Simulation summary

According to HSE06@PBE, an isolated sheet of WMo₂S₂Se₄ (space group Cm) (thickness of 2 layers) (remark: doubtful) has an E_vac − E_CBM of 3.52 eV.